Computed values

a-InGaZnO₄ model prepared by cooling at 270 K/ps, metal with a share of the trapped electrons at an O vacancy (charge 0) by HSE06 on r2SCAN geometries (remark: such values missed their lab check, which had only other elements; a learned potential made the glass; some sites aren't minima in HSE06; some sites include a lasting rearrangement of the glass) → mean magnitude of the ¹¹⁵In quadrupolar coupling constant C_Q over 28 sites where that atom is In 258 MHz, smallest ¹¹⁵In NMR quadrupolar coupling magnitude C_Q among 28 sites where the atom in question is indium 129 MHz, max. absolute ¹¹⁵In QCC (C_Q, 28 In sites) 421 MHz, 1σ dispersion in the magnitude of C_Q (e²qQ/h) for ¹¹⁵In over 28 indium sites 87 MHz, mean magnitude of the ¹¹⁵In quadrupolar coupling constant C_Q over the 5 sites coordinated by 3 O 327 MHz, mean magnitude of the ¹¹⁵In quadrupolar coupling constant C_Q over the 16 sites coordinated by 4 O 242 MHz
am-In₂O₃, metal with a share of the trapped electrons at interstitial H (charge -1; with two electrons trapped on metals) by HSE06 on r2SCAN geometries (remark: such values missed their lab check, which had only other elements; a learned potential made the glass; most sites may ionize in a larger cell; some sites aren't minima in HSE06; most sites include a lasting rearrangement of the glass; most sites are probably less stable than at charge +1) → mean magnitude of the ¹¹⁵In quadrupolar coupling constant C_Q over the 5 sites coordinated by 5 O 176 MHz